LiTl4Br3I2 [C2/m] | r²SCAN | average nearest-neighbor distance at the 6-coordinate Li site: 3.142 Å
Cd2S2Te3Zn3 [R3m, #160], ε_biax = +0.8% in the (0001) plane | r²SCAN | V/N: 27.6 Å3/atom
FeCoAl2 [Fm-3m] | EAM (force field) | frequency of the lowest Γ-point optical mode (negative values denote imaginary frequencies): 192.9 1/cm
BiLi2SbTe4 [P2/m, #10] | HISS+SOC | computed band gap E_g: 0.71 eV